Formula	Symmetry	Method	Result
CaScSi2	No. 38	DFT (r2SCAN)	plasma frequency 3.19 eV; rms Fermi velocity 3.77 ×10⁵ m/s; resistivity times mean free path 19.5 ×10⁻¹⁶ Ω m²; lowest plasma frequency 1.45 eV; highest plasma frequency 4.68 eV; resistivity times mean free path along best axis 9.33 ×10⁻¹⁶ Ω m²
YbTl3	Pm-3m	DFT (r2SCAN)	absorption of a small sphere in water (400 to 700 nm) 15 μm²/μm³; absorption of a small sphere in water (700 to 1350 nm) 1.6 μm²/μm³